First-principles data

Task: estimate the HSE06 result for the (100) surface of RuIr2Co (I4/mmm) (7.5 Å film) (remark: doubtful: it includes the strain energy of another functional's geometry).
Answer: surface formation energy 2.78 J/m^2

Task: estimate the r2SCAN result for neutral C_i in MoNb2W (P4/mmm, No. 123) (32 atoms per supercell).
Answer: average DOS within approximately ±0.4 eV of the Fermi level 0.593 states/eV per atom